{"formula": "MgCdIr2Rh2Al2", "sg": "P-4m2", "xc": "PBEsol+DMFT", "largest long-lived d-shell local moment in the paramagnetic state [Bohr magnetons]": 0.055, "maximum instantaneous local moment of a d shell [Bohr magnetons]": 1.096, "quasiparticle mass enhancement": 1.052}
{"formula": "FeIr4Rh3", "sg": "C2/m", "case": "(010) face, 4.0 Å thick film", "xc": "PBEsol+DMFT", "largest long-lived d-shell local moment in the paramagnetic state [Bohr magnetons]": 2.639, "maximum instantaneous local moment of a d shell [Bohr magnetons]": 2.861}
{"formula": "CaNi2P4", "sg": "Fddd", "case": "(100) face, 3.8 Å thick film", "xc": "PBEsol+DMFT", "largest long-lived d-shell local moment in the paramagnetic state [Bohr magnetons]": 0.060, "maximum instantaneous local moment of a d shell [Bohr magnetons]": 1.028}
{"formula": "Ru3Co4Ge2Si2", "sg": "P3m1", "xc": "PBEsol+DMFT", "largest long-lived d-shell local moment in the paramagnetic state [Bohr magnetons]": 1.059, "maximum instantaneous local moment of a d shell [Bohr magnetons]": 1.700}